DFT results

Ba2MgF6 (space group I4/mmm), +1.5% biaxial strain in the (001) plane, other dimensions held by PET-MAD-S 1.6+D3(BJ) (machine-learned potential) → energy relative to the unstrained structure 3.466 meV/atom, mean in-plane normal stress in the tension-positive convention 2.429 GPa
Mg2ScSn (space group P4/mmm) by rVV10 → cell volume per atom 22.0 Å3/atom
Na2LiTlI4 (space group Cmmm), +0.5% biaxial strain in the (010) plane by DFT-LDA → total (electronic + ionic) dielectric constant 12.2
CoCuIn3 (space group P3m1) by SevenNet-0 (machine-learned potential) (remark: without LO-TO splitting) → maximum zone-center phonon frequency (no LO-TO splitting) 189 cm^-1
In2AlN3 (space group I-4m2), +0.75% biaxial strain in the (001) plane by DFT (PBEsol) → cell volume per atom 13.6 Å3/atom
BaRh2GaAs (space group I4mm), -1% biaxial strain in the (100) plane by SevenNet-0 (machine-learned potential) (remark: without LO-TO splitting) → maximum zone-center phonon frequency (no LO-TO splitting) 225 cm^-1
YScCu2Ga2 (space group P-3m1), at 3 GPa by DFT (PBEsol) → cell volume per atom 16.8 Å3/atom
SrO2 (space group Cmcm) by r2SCAN meta-GGA → a-axis lattice constant 5.150 angstrom, lattice constant b 8.273 angstrom, unit cell dimension c 4.893 angstrom, ρ 3.811 g/cm³, ⟨d_NN⟩ 1.831 angstrom, smallest first-neighbour distance of oxygen 1.496 angstrom; vs measured: SrO2 (tetragonal, I4/mmm): density 4.71 g/cm³ (X-ray density)